Computed values

[r2SCAN+rVV10] bare GaSb(110) slab, etch step CH3Cl(g) → CH3 (on 1 Sb) + Cl (on 1 Ga) (CH3Cl breaking its C-Cl bond), periodic slab with a lateral area of 1.58 nm²: Cl-C distance at the transition state (a bond that the reaction breaks) = 2.17 Å, lower bound on the transition state's imaginary frequency = 409 cm-1
[r2SCAN+rVV10] bare RuAl(110), etch step CH3Cl(g) → CH3 (on 1 Al and 2 Ru) + Cl (on 2 Ru) (CH3Cl breaking its C-Cl bond), 1.00 nm² cell (remark: r2SCAN+rVV10's magnetism here may be an artefact): Cl-C distance at the transition state (a bond that the reaction breaks) = 2.37 Å, lower bound on the transition state's imaginary frequency = 287 cm-1